Simulation summary

Si3GeO8 in C2 was studied in DFT-PBEsol, where its average distance from Si to its 4 nearest neighbors equals 1.634 Å and its average distance from Ge to its 4 nearest neighbors equals 1.760 Å.

Si3Ge in Cc was studied in DFT-PBE, where its average distance from Si to its 4 nearest neighbors equals 2.402 Å and its average distance from Ge to its 4 nearest neighbors equals 2.445 Å.